Q: What does DFT (PBEsol) give for monoclinic Cd5SSeTe3 (space group Cm)?
A: The reciprocal of the direction-averaged inverse hole effective mass is 0.402 m_e.

Task: estimate the hybrid DFT (HSE06) result for monoclinic Hf2PtGe (space group P21/m).
Answer: density of states within about 0.2 eV of the Fermi energy 0.434 states/eV per atom

Task: estimate the DFT (PBEsol) result for CuAu-ordered Ga2PAs (space group P-4m2) ((001) plane strained biaxially by +2%).
Answer: average volume per atom 21.8 Å3/atom

Q: What does optPBE-vdW give for BeMg2Zn2SeTe4 (space group Cm)?
A: The theoretical lowest direct bandgap is 1.394 eV.